First-principles data

the gas-phase reaction BHBr2 + H2 → BH2Br + HBr was studied in PBE0-D3(BJ)//ωB97X-D3(BJ), where its reaction enthalpy ΔH_r (298 K) equals 67.4 kJ mol⁻¹. The band of the Mo-O stretch of O bonded to C and Mo (one mode per cell) at the reacting site after the step W(CO)6 → W(CO)5* + CO* on Mo(110) (clean) (simulation cell of 1.1 nm²) was studied in rev-vdW-DF2 (remark: the product may have lower forms), where its average length of the stretching bonds equals 2.109 Å.